{"compound": "a-InGaZnO (In:Ga:Zn = 3:1:1)", "system": "Zn atom (bonded to 5 O; to 3 O without the defect; 2.44 Å from the defect) at interstitial H (charge -1; as a hydroxyl; nearest metals Zn at 2.4 Å, Zn at 2.7 Å, In at 2.7 Å, In at 2.9 Å and In at 2.9 Å)", "method": "HSE06 on r2SCAN geometries", "remark": "such values missed their lab check; a learned potential made the glass; metals trap two of the electrons, and in HSE06 such forms are almost never as stable as charge +1; includes a lasting rearrangement of the glass", "QCC C_Q for Zn-67 [MHz]": -18.3}
{"compound": "non-crystalline Ga-Zn oxide of metal composition Ga:Zn = 1:2", "system": "Zn atom (bonded to 4 O; 3.61 Å from the defect) at interstitial H (charge -1; as H on metal; nearest metals Ga at 1.6 Å, Zn at 1.7 Å, Zn at 2.8 Å, Ga at 3.1 Å and Zn at 3.4 Å)", "method": "r²SCAN", "remark": "such values missed their lab check; a learned potential made the glass; usually not the lowest form at this charge; includes a lasting rearrangement of the glass", "QCC C_Q for Zn-67 [MHz]": -12.4, "EFG tensor asymmetry": 0.24}
{"compound": "non-crystalline In-Zn oxide of metal composition In:Zn = 1:3", "system": "Zn atom (bonded to 4 O; 3.03 Å from the defect) (the lower in coupling of 2 such) at an O vacancy (charge 0; the missing O was bonded to 4 Zn; nearest metals Zn at 1.2 Å, Zn at 1.5 Å, Zn at 2.6 Å, Zn at 3.0 Å and Zn at 3.0 Å)", "method": "r²SCAN", "remark": "such values missed their lab check; a learned potential made the glass; it may ionize in a larger cell; includes a lasting rearrangement of the glass", "QCC C_Q for Zn-67 [MHz]": -18.5, "EFG tensor asymmetry": 0.23}
{"compound": "amorphous In-Zn oxide (In:Zn = 5:1)", "system": "Zn atom (bonded to 4 O; 3.44 Å from the defect) at interstitial H (charge +1; as a hydroxyl; nearest metals Zn at 2.5 Å, In at 2.6 Å, In at 2.6 Å, In at 3.0 Å and Zn at 3.2 Å)", "method": "HSE06 on r2SCAN geometries", "remark": "such values missed their lab check; a learned potential made the glass", "QCC C_Q for Zn-67 [MHz]": 23.2}
{"compound": "non-crystalline In-Zn oxide of metal composition In:Zn = 1:2", "system": "Zn atom (bonded to 4 O; 3.37 Å from the defect) at an O vacancy holding one H (charge -1; as H on metal; the missing O was bonded to 3 In and 1 Zn; nearest metals In at 2.2 Å, In at 2.2 Å, Zn at 2.3 Å, In at 2.3 Å and In at 3.1 Å)", "method": "HSE06 on r2SCAN geometries", "remark": "such values missed their lab check; a learned potential made the glass; it may ionize in a larger cell; metals trap two of the electrons, and in HSE06 such forms are almost never as stable as charge +1", "QCC C_Q for Zn-67 [MHz]": 25.9}
{"compound": "amorphous In-Ga-Zn oxide (In:Ga:Zn = 1:1:2)", "system": "Zn atom (bonded to 4 O at 1.96 to 2.03 Å), defect-free, quenched sample 7", "method": "r2SCAN with semicore states", "remark": "such values missed their lab check; a learned potential made the glass", "QCC C_Q for Zn-67 [MHz]": 15.6}
{"compound": "amorphous Ga-Zn oxide (Ga:Zn = 1:5)", "system": "Zn atom (bonded to 4 O; to 3 O without the defect; 3.82 Å from the defect) at interstitial H (charge -1; as H on metal; nearest metals Zn at 1.6 Å, Zn at 1.8 Å, Zn at 3.0 Å, Zn at 3.0 Å and Zn at 3.2 Å)", "method": "LAK on r2SCAN geometries", "remark": "such values missed their lab check; a learned potential made the glass; usually not the lowest form at this charge", "QCC C_Q for Zn-67 [MHz]": 17.0}
{"compound": "a-InGaZnO (In:Ga:Zn = 2:1:3)", "system": "Zn atom (bonded to 4 O and 1 H; to 4 O without the defect; 1.96 Å from the defect) at an O vacancy holding one H (charge -1; as H on metal; the missing O was bonded to 2 In, 1 Ga and 1 Zn; nearest metals In at 1.8 Å, In at 2.2 Å, Ga at 2.4 Å, Zn at 2.8 Å and Zn at 3.4 Å)", "method": "HSE06 on r2SCAN geometries", "remark": "such values missed their lab check; a learned potential made the glass; it may ionize in a larger cell; metals trap two of the electrons, and in HSE06 such forms are almost never as stable as charge +1; includes a lasting rearrangement of the glass", "QCC C_Q for Zn-67 [MHz]": -30.8}
{"compound": "a-InGaZnO (In:Ga:Zn = 1:2:1)", "system": "Zn atom (bonded to 4 O; 3.29 Å from the defect) at interstitial H (charge +1; as a hydroxyl; nearest metals Ga at 2.5 Å, In at 2.7 Å, In at 3.0 Å, Zn at 3.0 Å and Ga at 3.1 Å)", "method": "r²SCAN", "remark": "such values missed their lab check; a learned potential made the glass", "QCC C_Q for Zn-67 [MHz]": 28.7, "EFG tensor asymmetry": 0.18}
{"compound": "non-crystalline In-Zn oxide of metal composition In:Zn = 1:1", "system": "Zn atom (bonded to 4 O; 3.62 Å from the defect) at interstitial H (charge -1; as a hydroxyl; nearest metals In at 2.5 Å, In at 2.7 Å, In at 2.8 Å, In at 2.8 Å and In at 3.1 Å)", "method": "LAK on r2SCAN geometries", "remark": "such values missed their lab check; a learned potential made the glass; it may ionize in a larger cell; metals trap two of the electrons, and in HSE06 such forms are almost never as stable as charge +1", "QCC C_Q for Zn-67 [MHz]": 22.5}
{"compound": "non-crystalline In-Zn oxide of metal composition In:Zn = 1:5", "system": "Zn atom (bonded to 5 O at 2.03 to 2.28 Å), pristine, quenched model 5", "method": "r2SCAN with semicore states", "remark": "such values missed their lab check; a learned potential made the glass", "QCC C_Q for Zn-67 [MHz]": 19.2}
{"compound": "a-InGaZnO (In:Ga:Zn = 5:1:3)", "system": "Zn atom (neighbours O at 1.99, 2.07, 2.21 and 2.22 Å; H at 1.67 Å; nearest metal Zn at 3.06 Å; 1.67 Å from the defect) at an O vacancy holding one H (charge -1; as H on metal; the missing O was bonded to 2 In, 1 Ga and 1 Zn; nearest metals Ga at 1.8 Å, In at 2.1 Å, In at 2.2 Å, Zn at 2.2 Å and In at 3.5 Å)", "method": "HSE06 on r2SCAN geometries", "remark": "such values missed their lab check; a learned potential made the glass; it may ionize in a larger cell; metals trap two of the electrons, and in HSE06 such forms are almost never as stable as charge +1; the sign means little, as η is near 1", "QCC C_Q for Zn-67 [MHz]": 9.4, "EFG tensor asymmetry": 0.96}
{"compound": "a-InGaZnO (In:Ga:Zn = 3:1:2)", "system": "Zn atom (bonded to 5 O; 3.06 Å from the defect) at an O vacancy holding two H (charge 0; as two H on metals; the missing O was bonded to 2 In, 1 Ga and 1 Zn; nearest metals In at 2.0 Å, In at 2.2 Å, Ga at 2.3 Å, Zn at 2.8 Å and Ga at 3.3 Å)", "method": "HSE06 on r2SCAN geometries", "remark": "such values missed their lab check; a learned potential made the glass; includes a lasting rearrangement of the glass", "QCC C_Q for Zn-67 [MHz]": 12.8}
{"compound": "non-crystalline Ga-Zn oxide of metal composition Ga:Zn = 1:1", "system": "Zn atom (bonded to 4 O at 1.91 to 2.08 Å) (the higher in coupling of 2 such), pristine, quenched model 8", "method": "LAK on r2SCAN geometries", "remark": "such values missed their lab check; a learned potential made the glass", "QCC C_Q for Zn-67 [MHz]": 25.1}
{"compound": "a-InGaZnO (In:Ga:Zn = 10:1:1)", "system": "Zn atom (bonded to 4 O; 3.20 Å from the defect) at interstitial H (charge -1; as H on metal; nearest metals Ga at 1.6 Å, In at 2.9 Å, In at 3.1 Å, Zn at 3.2 Å and In at 3.3 Å)", "method": "LAK on r2SCAN geometries", "remark": "such values missed their lab check; a learned potential made the glass; the structure isn't a minimum in HSE06; usually not the lowest form at this charge", "QCC C_Q for Zn-67 [MHz]": 26.0}
{"compound": "a-InGaZnO (In:Ga:Zn = 2:1:2)", "system": "Zn atom (bonded to 4 O; 3.94 Å from the defect) at an O vacancy with one H 2.2 Å away (charge -1; as H on metal; the missing O was bonded to 3 In and 1 Ga; the metals nearest to the vacant site are Ga at 1.6 Å, In at 2.2 Å, In at 2.5 Å, In at 2.5 Å and Ga at 3.4 Å)", "method": "LAK on r2SCAN geometries", "remark": "such values missed their lab check; a learned potential made the glass; it may ionize in a larger cell; metals trap two of the electrons, and in HSE06 such forms are almost never as stable as charge +1", "QCC C_Q for Zn-67 [MHz]": -23.5}